Computed values

| Crystal | Symmetry | System | Theory | Result |
|---|---|---|---|---|
| ZrNbV<sub>2</sub>N<sub>4</sub> | P4/mmm | - | PET-OMat-S (machine-learned potential) | C<sub>44</sub> 100.9 GPa; Poisson's ratio (Hill) 0.269; speed of sound (longitudinal, polycrystalline) 8.069 km/s; polycrystalline shear wave velocity 4.534 km/s; Debye characteristic temperature from elastic data 687.4 K |
| Mn5SeTe4 | I-4m2 | spins ferromagnetic | DFT-LDA | DOS within ~0.4 eV of E<sub>F</sub> 0.920 states/eV per atom; spin polarization near the Fermi level -49.53 %; highest spin magnetic moment among all atomic sites 4.109 μB |
| HfTa | Pm-3m | biaxially strained by -2.25% in the (001) plane | DFT (PBEsol) | softest optical mode frequency at q = 0 (negative if unstable) 140.7 cm-1 |
| TiNb<sub>2</sub>Pt<sub>4</sub>Al | R-3m | - | WC | DOS within ~0.2 eV of E<sub>F</sub> 0.766 states/eV per atom |